Calculations on substitutional Si on the Ga site (Si_Ga) in gallium antimonide (charge +1, no free-carrier scattering, 1e20 defects/cm³) with PBEsol (partly with r²SCAN force constants) + T-matrix and Boltzmann transport (remark: the same calculation in r2SCAN missed its lab check on dopants that give free carriers; the host's gap nearly or wholly closes in this functional) yield a mean phonon-defect scattering rate at 0.5 THz (mass perturbation only) of 0.0080 ns⁻¹, a mean phonon-defect scattering rate at 1 THz (mass perturbation only) of 0.19 ns⁻¹, a mean phonon-defect scattering rate at 1.5 THz (mass perturbation only) of 3.2 ns⁻¹, a mean phonon-defect scattering rate at 2 THz (mass perturbation only) of 7.9 ns⁻¹ and a mean phonon-defect scattering rate at 3 THz (mass perturbation only) of 1.2 ns⁻¹.
With HSE06 (partly with r²SCAN force constants) + T-matrix and Boltzmann transport, we obtain for substitutional Bi on the C site (Bi_C) in 4H-silicon carbide (4H polytype, hexagonal (h) C site, charge +1, no free-carrier scattering, 1e20 defects/cm³) (remark: the same calculation in r2SCAN missed its lab check on dopants that give free carriers; from a small supercell, whose images affect the defect strongly) a mean phonon-defect scattering rate at 2 THz (mass perturbation only) of 6.1 ns⁻¹, a mean phonon-defect scattering rate at 3 THz (mass perturbation only) of 92 ns⁻¹, a mean phonon-defect scattering rate at 4 THz (mass perturbation only) of 920 ns⁻¹, a mean phonon-defect scattering rate at 6 THz (mass perturbation only) of 120 ns⁻¹, a mean phonon-defect scattering rate at 8 THz (mass perturbation only) of 61 ns⁻¹ and a mean phonon-defect scattering rate at 12 THz (mass perturbation only) of 80 ns⁻¹.
Calculations on substitutional Co on the In site (Co_In) in c-indium(III) oxide (S6-symmetric In site, neutral, 1e20 defects/cm³) with HSE06 (partly with r²SCAN force constants) + T-matrix and Boltzmann transport (remark: the same calculation in r2SCAN missed its lab check) yield a mean phonon-defect scattering rate at 0.5 THz (mass perturbation only) of 0.0034 ns⁻¹, a mean phonon-defect scattering rate at 1 THz (mass perturbation only) of 0.053 ns⁻¹, a mean phonon-defect scattering rate at 1.5 THz (mass perturbation only) of 0.27 ns⁻¹, a mean phonon-defect scattering rate at 2 THz (mass perturbation only) of 0.90 ns⁻¹, a mean phonon-defect scattering rate at 3 THz (mass perturbation only) of 9.0 ns⁻¹ and a mean phonon-defect scattering rate at 4 THz (mass perturbation only) of 21 ns⁻¹.
With HSE06 (partly with r²SCAN force constants) + T-matrix and Boltzmann transport, we obtain for substitutional Si on the Al site (Si_Al) in aluminum arsenide (charge +1, no free-carrier scattering, 1e20 defects/cm³) (remark: the same calculation in r2SCAN missed its lab check on dopants that give free carriers) a mean phonon-defect scattering rate at 0.5 THz (mass perturbation only) of 3.4e-06 ns⁻¹, a mean phonon-defect scattering rate at 1 THz (mass perturbation only) of 6.1e-05 ns⁻¹, a mean phonon-defect scattering rate at 1.5 THz (mass perturbation only) of 0.00038 ns⁻¹, a mean phonon-defect scattering rate at 2 THz (mass perturbation only) of 0.0018 ns⁻¹, a mean phonon-defect scattering rate at 3 THz (mass perturbation only) of 0.019 ns⁻¹ and a mean phonon-defect scattering rate at 4 THz (mass perturbation only) of 0.018 ns⁻¹.